First-principles data

At the r2SCAN+rVV10 level, RuMgCsCl₆ [P312] shows an electron density of states mass of 12 m_e, an effective density of conduction states at 300 K of 9.9e+20 per cm³, a distance to the next conduction band of its spin of 0.00 eV, a hole mass of 26 m_e, a hole density of states mass of 14 m_e and an effective density of valence states at 300 K of 1.4e+21 per cm³.

At the DFT (r2SCAN) level, monazite-type YPO₄ shows an electron density of states mass of 2.1 m_e, an effective density of conduction states at 300 K of 7.5e+19 per cm³, a distance to the next conduction band of 0.00 eV, a hole mass of 5.1 m_e, a hole density of states mass of 7.6 m_e and an effective density of valence states at 300 K of 5.3e+20 per cm³.